With HSE06 + one-dimensional multiphonon theory, we obtain for an indium-on-phosphorus antisite defect in indium(III) phosphide (spin magnetic moments of 3 and 2 μB in charge states +1 and 0, respectively) (remark: such values missed their lab check badly, and real capture can be far faster) a hole capture cross section by direct multiphonon emission at 300 K for the defect in charge state 0 of 2.4e-17 cm², a hole capture cross section by direct multiphonon emission at 150 K for the defect in charge state 0 of 1.2e-18 cm², a hole capture cross section by direct multiphonon emission at 450 K for the defect in charge state 0 of 1.3e-16 cm², a hole capture coefficient C_p at 300 K by direct multiphonon capture, initial charge state 0 of 3.3e-10 cm³/s and an E_a of the hole-capture cross-section σ_p(T) around 300 K (initial charge state q = 0) of 0.11 eV. Calculations on an O atom (bonded to 2 In, 1 Ga and 1 Zn; 3.46 Å from the defect) at an O vacancy (charge 0; the missing O was bonded to 1 In, 1 Ga and 1 Zn; nearest metals Ga at 1.7 Å, Zn at 1.7 Å, In at 2.9 Å, Ga at 3.1 Å and Ga at 3.2 Å) in amorphous multicomponent oxide with In, Ga and Zn cations in a mole ratio of 1:2:1 with r2SCAN (remark: such values missed their lab check; a learned potential made the glass; includes a lasting rearrangement of the glass) yield a C_Q (e²qQ/h) of ¹⁷O of 4.89 MHz and a η_Q of 0.08. With rev-vdW-DF2//r²SCAN+rVV10, we obtain for the etch step *In + *AsH2 + HBr(g) → *In-Br + AsH3(g) (HBr turning AsH2 into AsH3; once the site has reacted with 2 HBr) on bare (110) surface of InAs (supercell cross-section 1.57 nm²) (remark: not checked against measurements; a higher saddle may lie on the way; a lower path may exist; includes a rearrangement after desorption; the saddle covers only a later part of the step) an overall reaction barrier, taken as the greatest climb from any state to a later one on the energy profile including desorption of 0.49 eV. Calculations on an In atom (bonded to 5 O; 3.58 Å from the defect) at interstitial H (charge -1; as a hydroxyl; nearest metals Ga at 2.3 Å, Ga at 2.4 Å, In at 2.6 Å, In at 2.8 Å and Ga at 3.0 Å) in amorphous In-Ga oxide (In:Ga = 2:1) with r2SCAN (remark: not checked against measurements; a learned potential made the glass; it may ionize in a larger cell; metals trap two of the electrons, and in HSE06 such forms are almost never as stable as charge +1; includes a lasting rearrangement of the glass; without the cell's charged background, about 0.2 eV higher per unit of positive charge; with the core hole its sign may differ) yield an initial-state In 1s core-level binding energy shift relative to the In average in the defect-free film of -0.24 eV and an initial-state In 1s core-level shift (CLS) from the same atom's binding energy in the pristine structure of 0.19 eV. Calculations on an In atom (bonded to 5 O; 2.85 Å from the defect) at an O vacancy holding one H (charge -1; as H on metal; the missing O was bonded to 2 In, 1 Ga and 1 Zn; nearest metals In at 1.7 Å, Zn at 2.2 Å, Ga at 2.3 Å, In at 3.1 Å and Ga at 3.4 Å) in amorphous multicomponent oxide with In, Ga and Zn cations in a mole ratio of 2:3:1 with LAK on r²SCAN geometries (remark: such values missed their lab check, which had only other elements; a learned potential made the glass; it may ionize in a larger cell; metals trap two of the electrons, and in HSE06 such forms are almost never as stable as charge +1) yield a ¹¹⁵In quadrupole coupling C_Q (eQV_zz/h) of -215 MHz. With r2SCAN, we obtain for substitutional fluorine on the oxygen site complexed with substitutional gallium on the zirconium site in monoclinic zirconium dioxide (No. 14) (q = -2, 3-fold coordinated O site, host O–Zr bond lengths 2.05–2.16 Å) a Bader charge of one O atom 3.6 Å from the defect center (lower value of the 2 types at that distance) of -1.37 e, an average Bader charge of 2 O atoms 3.6 Å from the defect center (higher-valued of 2 types at that distance) of -1.31 e and a Bader charge of one Zr atom 4.0 Å from the defect center of 2.63 e. With ωB97M-V/SMD//B3LYP-D4, we obtain for the aqueous cleavage of the Al-N bond of AlF2(H2O)-NHAl(OH)2(H2O) (a cluster model of AlN) by H2O2 (keeping its O-O bond) (3 further explicit waters, etchant at 1 mol/L, a path on which the metal first binds the new group) (remark: this method missed its lab check; the metal has fewer neighbors than in many solids, so may react far more easily than its film; the metal may hold too few waters; ωB97M-V's barriers on metals are below measured ones; forms with a further bridge, which can be much lower, were left out) a gas-phase electronic energy component of the Gibbs free energy of activation at 25 °C of 99.0 kJ mol⁻¹, an implicit solvation term in ΔG‡ (25 °C) of -15.2 kJ mol⁻¹, a vibrational zero-point term in the activation Gibbs energy at T = 25 °C of -14.9 kJ mol⁻¹, a finite-temperature enthalpy correction to the Gibbs free energy barrier (without ZPVE) at 25 °C of 3.0 kJ mol⁻¹ and a −TΔS‡ at 25 °C of -7.9 kJ mol⁻¹. With HSE06-D3(BJ)//r²SCAN+rVV10, we obtain for the reaction O-Ta(NMe2)4* + H2S → O-Ta(NMe2)3(SH)* + HNMe2 (co-reactant's ligand exchange; following O-H* + Ta(NMe2)5 → O-Ta(NMe2)4* + HNMe2; the grafted Ta is bonded to one O of the surface) on α-cristobalite SiO2(101) with 4.9 single silanols per nm² (1.63 nm² cell) a calculated HOMO–LUMO gap of the thin slab before reaction (including surface states) of 4.72 eV, a vacuum-aligned highest occupied eigenvalue of the initial slab of -5.68 eV, a pre-reaction slab LUMO (vs. vacuum) of -0.96 eV, a calculated HOMO–LUMO gap of the thin slab at the TS (including surface states) of 4.67 eV, a calculated thin-slab E_g including surface states after reaction and desorption of any gaseous byproduct of 4.62 eV and a highest occupied level of the slab relative to the vacuum level after the reaction and removal of any gaseous product of -6.03 eV. With r²SCAN + harmonic transition-state theory, we obtain for Br migration by the interstitial mechanism in MoN (Pnma) (at rest Br takes a site of N and pushes that atom out, in the slowest direction, along [001]) (remark: not checked against measurements; the small cell strains the interstitial, raising its energy; the small cell strains the saddle, raising its energy; the barrier along one axis is at rougher settings; one hop wasn't confirmed by a DFT saddle, so a barrier may be higher; a lower path may have been missed; most of the impurity would be trapped at vacancies, so a measured diffusivity would be lower) a log10 of the diffusion coefficient in m²/s at 100 °C of -73.9, a log10 of the diffusion coefficient in m²/s at 400 °C of -44.0, a log10 of the diffusion coefficient in m²/s at 800 °C of -30.2, an apparent activation energy of the diffusion coefficient at 400 °C of 4.97 eV and a log₁₀ of the diffusivity prefactor in m²/s at 400 °C of -6.8. Calculations on conversion of the ring species cyclo[CH2CHCHCH2CHCHCHCH]* to cyclo[CH2CHCHCHCHCHCHCH]* with release of H* onto Rh(100) with rev-vdW-DF2 yield a breaking C-H bond distance at the TS of 1.22 Å, a transition-state imaginary-mode wavenumber with immobile slab atoms, sign dropped of 302 1/cm, a q_Bader(ads) at the TS of -0.19 e and a ΔZPE‡ (forward) of -0.08 eV. Calculations on a Zn atom (bonded to 4 O; 2.49 Å from the defect) at interstitial H (charge +1; as a hydroxyl; nearest metals Zn at 2.2 Å, Zn at 2.4 Å, Zn at 2.4 Å, Zn at 2.5 Å and Zn at 3.2 Å) in amorphous In-Ga-Zn oxide (In:Ga:Zn = 2:1:3) with r2SCAN (remark: such values missed their lab check; a learned potential made the glass; includes a lasting rearrangement of the glass) yield a ⁶⁷Zn NQCC (C_Q) of -18.1 MHz and a η_Q of 0.44. With r²SCAN+rVV10//rev-vdW-DF2, we obtain for the reaction CH3N(CH3)NH* → N(CH3)2* + NH* on Hf/N-terminated HfN(100) (remark: not checked against measurements) a surface reaction energy ΔE, each adsorbate in its own cell of -1.30 eV. With PBEsol on HSE06 geometries, we obtain for substitutional magnesium on the hafnium site complexed with substitutional yttrium on the hafnium site in monoclinic hafnia (No. 14) (charge 0, spin 1/2, about C1 symmetry, nucleus: Mg with 6 O at 1.98 to 2.30 Å, part of the defect, 2.3 Å from the atom with the most spin) a site spin magnetisation (Voronoi-cell integration) of 0.003 electrons. With PBE0-D3(BJ)/SMD//B3LYP-D4, we obtain for neutral hydrolysis in water of the Si–C linkage in SiF3–C6H5 (cluster model of a low-k film as made or after plasma exposure) (in neat water with 3 additional explicit waters, associative route) (remark: this method missed its lab check) a G_rel of the reactant complex (RC) at 25 °C, with the infinitely separated reactants set to zero of 23.0 kJ mol⁻¹, a Gibbs free energy of the first transition state (Si-O bond formation) relative to the separated reactants at 25 °C of 30.8 kJ mol⁻¹, a G(adduct intermediate) − G(separated reactants) at 25 °C of 19.0 kJ mol⁻¹, a Gibbs free energy of TS2 (Si–C bond cleavage with 3 H transfers) relative to the separated reactants at 25 °C of 116.1 kJ mol⁻¹ and a ΔG of the product complex vs. separated reactants (25 °C) of -69.8 kJ mol⁻¹. With RPBE ΔSCF on r²SCAN+rVV10 geometries, we obtain for a surface Ir atom (bonded to 9 Ir, and to Cl of the adsorbate; 1.2 Å below the adsorbate-free surface's top heavy atom; one of 2 alike) beside reacted GaCl3 (split into Cl2Ga (on Ir) and Cl (on Ir)) on (111) surface of iridium with 25% of its fcc hollows occupied by oxygen in a 2×2 superstructure (areal coverage of 0.98 per square nanometer) (remark: its lab check passed, but had no case like this; other products may be lower) an Ir 4f7/2 core-level binding energy relative to E_F (calibrated against one experimental peak) of 60.45 eV and an Ir 4f7/2 relative binding energy (substrate line set to zero) of -0.36 eV. Calculations on the band of the Sn-O stretch of O bonded to Ga, In and Sn (mixed with the In-O stretch of O bonded to Ga, In and Sn; Ga-O stretch of O bonded to Ga, In and Sn; one mode per cell) at the reacting site after the step O-SnMe3* + H2O → O-SnMe2(OH)* + CH4 (earlier: SnMe4 binds at O-H and loses Me as CH4) on amorphous InGaZnO4 with 6.9 OH per nm² (1.2 nm² cell) with rev-vdW-DF2 (remark: one small patch, and a learned potential made the glass; the product may have lower forms) yield an average length of the stretching bonds of 2.058 Å.